Calculated properties

[PBE] fcc Ni(001), 15.6 Å thick film: density of states within about 0.2 eV of the Fermi level = 1.615 states/eV per atom, spin polarisation near the Fermi level = -79.44 %, largest spin moment on one atom = 0.731 μB
[PBEsol] Na4TlCl4Br(11-20) (R-3m, rhombohedral), 8.1 Å thick film: electron affinity = 2.31 eV